Simulation summary

evGW0@r²SCAN run on W2MoSe6 (tungsten molybdenum selenide) (P-6m2, hexagonal), -1.5% (0001) biaxial strain finished: calculated smallest direct gap = 2.223 eV
r²SCAN0 run on Sc2Se2Te (Immm), -1% biaxial strain in the (001) plane finished: calculated smallest direct gap = 3.008 eV
rVV10 run on C2H3InClN (P21/m, monoclinic), at 0.5 gigapascals (remark: doubtful: the gap is so narrow that the bands may be crossed or inverted) finished: calculated smallest direct gap = 0.165 eV
PBEsol run on Ba2ZnO3 (barium zinc oxide) (Immm, orthorhombic), +1% [100] uniaxial strain finished: calculated smallest direct gap = 0.797 eV
DD-r²SCANH+SOC run on copper aluminum disulfide (R-3m, rhombohedral) finished: calculated smallest direct gap = 3.541 eV; vs experimental value: CuAlS2 (chalcopyrite, I-42d): band gap 3.5 eV
rVV10 run on C4H8Cl2N8Zn (P21/c, monoclinic) finished: calculated smallest direct gap = 4.347 eV
TASK run on InGeTe3 (P-31m) finished: calculated smallest direct gap = 1.422 eV
DD-r²SCANH run on C34H42N6NiS4 (P-1, triclinic), at 1.5 gigapascals finished: calculated smallest direct gap = 2.262 eV
GW (G0W0 from r²SCAN) run on TlAlPAs (Cm), on the lattice of InAlPAs finished: calculated smallest direct gap = 1.052 eV
HSE06 run on Mg5S3Se2 (Immm, orthorhombic) finished: calculated smallest direct gap = 2.890 eV, hole mass (harmonic mean over directions) = 0.554 m_e
HSE06 run on Na5AgAs2S8 (Pm) finished: calculated smallest direct gap = 2.972 eV
HSE06 run on SrScAgTe3 (strontium scandium silver telluride) (P21/m, monoclinic) finished: calculated smallest direct gap = 1.145 eV